HSE run on AgAlHg₂S₄ [I-42m, No. 121] finished: effective mass of electrons = 0.16 m0
MACE-MPA-0 (machine-learned potential) run on Cu₂In₃La [P6/mmm, No. 191] finished: C44 = 36.64 GPa, polycrystalline Poisson's ratio ν (Hill average) = 0.301, longitudinal sound velocity vl (polycrystalline) = 3.825 km s⁻¹, vt (polycrystal) = 2.039 km s⁻¹, ΘD (elastic) = 242.1 K